With DD-PBE0 on HSE06 geometries, we obtain for Ta_i in monoclinic HfO2 (charge 0, spin 1/2, about C1 symmetry, nucleus: Hf with 7 O at 2.02 to 2.23 Å, 3.35 Å from the atom with the most spin) a Voronoi spin population of the atom of 0.001 electrons.
With PBEsol on r²SCAN geometries, we obtain for an extra Na atom in amorphous SiOₓ with x = 1.75 (Fermi level at mid-gap) (remark: not checked against measurements; the glass is a bond-switching model) a lowest-energy charge state of 1 e.
Calculations on the reaction CCTBA → C12H9Co2O6* + H* (by C-H scission; CCTBA = dicobalt hexacarbonyl tert-butylacetylene) on bare Ru(0001) (1.01 nm² cell) with r²SCAN+rVV10 yield a dTS(C–H) of the bond cleaved in the reaction of 1.61 Å, a lower bound on the imaginary frequency of the transition state of 822 cm^-1 and a ZPE correction to the transition-state energy, relative to the separated reactants of -0.26 eV.
With DFT-LDA, we obtain for wurtzite-type AlN with beryllium substituted on 12.5% and germanium on 12.5% of the cation sites (unstressed, disorder represented by a single Al36Be6Ge6N48 quasirandom cell) a clamped static relative permittivity perpendicular to the c axis of 8.81 and a static dielectric constant parallel to c at constant strain, ε∥^S of 10.29.